Computed values

Crystal; Case; Theory; O–H bond length of the H with the most positive partial charge [Å]; ZPE [kJ mol⁻¹]; CN(Mo)
aqueous [MoO(H2PO4)(OH)2(H2O)2]; "distorted octahedral, doublet, ligand bound by 1 phosphoryl O, protonated at phosphoryl O ×2; ligand, in any protonation state: phosphate"; B3LYP-D4/C-PCM with no outer waters; 0.974; 312.1; 6